When trigonal Mo₃PtS₇Te (P3m1) is calculated with HISS, the calculated band gap is 0.00 eV.

We ran DFT-PBEsol on monoclinic Cu₂Ge₄Sb₅As (Cm) and found that its calculated band gap is 0.00 eV.

When orthorhombic Mg₂InHf₃Ir₆ (Immm) is calculated with HSEsol, the calculated band gap is 0.00 eV.

We ran GW (G0W0@HSE06) on cubic Sr₄Zr₃PbO₁₂ (Im3̄m) and found that its calculated band gap is 4.72 eV.